TASK predicts that an O vacancy with added H and F near the interface of Si4O5N2 on Si(001) (0.3 Å into the a-Si4O5N2 from interface 1) (remark: one site in one model; one charge is only metastable; its depth differs with its charge; the same calculation in HSE06 missed its lab check) has a transition level above valence band of Si (+2/+1) of -0.56 eV, a transition level above valence band of Si (+2/0) of -1.06 eV and a transition level above valence band of Si (+1/0) of -1.56 eV.
DFT-r2SCAN predicts that an O vacancy near the interface in ZrO2/SiO2/Si(001) (2.3 Å on the a-SiO2 side of interface 3, the second one between SiO2 and ZrO2, site bonded to 2 Si atoms) (remark: one site in one model; one charge is only metastable; not converged with the cell's size; the same calculation in HSE06 missed its lab check) has a transition level above valence band of Si (+1/0) of -1.22 eV.
HISS predicts that a Si monovacancy near the interface between Si3N4 and Si(001) (3.8 Å on the silicon side of interface no. 1) (remark: one site in one model; the defect moves or rebonds away from this site; includes a wider rearrangement of the stack; the carrier is trapped on other atoms nearby; its rebonding leaves an atom further out short of a bond; the same calculation in HSE06 missed its lab check) has a transition level above valence band of Si (0/-1) of 1.03 eV.
HISS predicts that V_N defect in the interface region of Si2N2O on Si(001) (at a depth of 1.4 Å in amorphous Si2N2O from interface 1, 3-fold coordinated by Si) (remark: one site in one model; one charge is only metastable; includes a wider rearrangement of the stack; the same calculation in HSE06 missed its lab check) has a transition level above valence band of Si (+1/-1) of 1.62 eV.